Calculated properties

one-shot HSE06 on r2SCAN+rVV10 orbitals and geometries predicts that a T-phase (P42/nmc) ZrO2 (101) film with 6 layers of metal ions and vacuum on both sides (orientation referred to a 3.6 × 3.6 × 5.2 Å cell, 1×2 in-plane repeat, clean slab, 2 La replacing Zr and 1 O vacancy per 91 Å² lateral cell, dopants in the central slab layers) (remark: not checked against measurements; the doped film is only metastable; the k-mesh can miss a band edge) has an ionisation energy (face with the higher vacuum level) of 8.01 eV, an ionisation energy (face with the lower vacuum level) of 7.89 eV, an electron affinity (face with the higher vacuum level) of 2.39 eV, an electron affinity (face with the lower vacuum level) of 2.27 eV and a theoretical band gap (counting any surface states) of 5.6 eV.
r2SCAN+rVV10 predicts that a Si atom (in C8H20N2Si; bonded to 2 N, and to O and 2 Ru of the surface) of reacted SiH2(NEt2)2 (split into C8H20N2Si (on O and Ru) and 2 × H (on Ru)) on O-precovered Ru(0001) (0.25 ML, hcp sites, 2×2) (coverage = 0.57/nm2) (remark: other products may be lower) has a shortest bond length Si-N of 1.72 Å, a longest bond length Si-N of 1.81 Å, a bond length Si-O (to the surface) of 1.70 Å, a shortest bond length Si-Ru (to the surface) of 2.57 Å, a longest bond length Si-Ru (to the surface) of 2.70 Å and a height above the adsorbate-free surface's top heavy atom of 0.9 Å.
rev-vdW-DF2 gives the RuAl(100) surface reaction RuCl4* → RuCl3* + Cl* (Al-terminated slab, 14.9 at./nm² of preadsorbed Al) (periodic surface cell of 1.07 square nanometres) (remark: the saddle has no imaginary mode on a rigid slab; the layer is metastable; the saddle is mainly another motion than the bond's breaking) a Ru-Cl distance in the transition state (breaking bond) of 2.42 Å, a net Bader charge on the adsorbate in the transition state of -3.25 e and a zero-point correction to the forward barrier of -0.01 eV.
PBE0-D3(BJ)//ωB97X-D3(BJ) predicts that the gas-phase dissociative electron attachment e⁻ + Rh(iPr-amd)(C2H4) → Rh(C2H4)⁻ + iPr-amd (iPr-amd: N,N'-diisopropylacetamidinato) (remark: not checked against measurements) has a thermochemical threshold energy at 0 K of 2.65 eV.
r2SCAN on HSE06 geometries predicts that Lu on Hf's site next to Ti on Hf's site in monoclinic HfO2 [P21/c] (charge +1, spin 1, about C1 symmetry, nucleus: Lu with 7 O at 2.14 to 2.30 Å, part of the defect, 3.88 Å from the atom with the most spin) has a net spin on the atom (in its Voronoi cell) of 0.007 electrons.
RPBE//rev-vdW-DF2 gives Ir(CH2CHCH2)3 adsorbed on the Ir (100) facet (remark: the same calculation in rev-vdW-DF2 missed its lab check) an adsorption energy (negative if bound) of -0.21 eV and a formation energy (against Ir(s), CH4(g) and H2(g)) of 11.55 eV.
r2SCAN+rVV10 gives the etch step (*Ge)2Ge(OH)2 + H2O(g) + H2O(g) → (*Ge)Ge(OH)3 + *GeH + H2O(g) (H2O breaking the Ge-Ge back bond, with a second H2O as the proton's relay; once the site has reacted with 1 H2O) on H-Ge(111) surface with each top Ge atom singly terminated (lateral cell size: 1.25 nm²) a Ge-O distance at the transition state (a bond that the reaction forms) of 1.83 Å, a O-H distance at the transition state (a bond that the reaction forms) of 1.01 Å, a Ge-H distance at the transition state (a bond that the reaction forms) of 1.82 Å, a O-H distance at the transition state (a bond that the reaction breaks, shorter of two) of 1.26 Å, a O-H distance at the transition state (a bond that the reaction breaks, longer of two) of 1.64 Å and a Ge-Ge distance at the transition state (a bond that the reaction breaks) of 3.85 Å.
PW6B95-D3(BJ)//ωB97X-D3(BJ) predicts that the reactant complex (RC) of the protolysis Ta(OH)2I3(g) + H2O(g) → Ta(OH)3I2(g) + HI(g) (S = 0) (remark: not checked against measurements) has an enthalpy at 298 K relative to the separated reactants of -60.8 kJ/mol.